## amorphous oxide with a metal composition of In:Ga:Zn = 1:3:2, 12 In atoms, defect-free, quenched sample 4
r2SCAN meta-GGA results
remark: not checked against measurements; a learned potential made the glass
initial-state contribution to the indium 1s binding-energy shift, averaged over the 7 atoms bonded to 5 O and referenced to the average of all indium atoms: 0.01 eV
initial-state contribution to the indium 1s binding-energy shift, averaged over the 5 atoms bonded to 6 O and referenced to the average of all indium atoms: -0.01 eV

## the gas-phase oxidative addition IrCl3 + HCl → IrHCl4
ωB97X-D3(BJ) results
chlorine–hydrogen distance across the broken bond in the product: 2.75 angstrom
Mayer's bond order for the ruptured chlorine-hydrogen bond in the reaction product: 0.03
Ir–Cl internuclear separation for the product's new bond: 2.27 angstrom
Mayer bond order of the new Ir-Cl bond in the product: 0.92
Ir–H internuclear separation for the product's new bond: 1.53 angstrom
Mayer bond order of the new Ir-H bond in the product: 0.92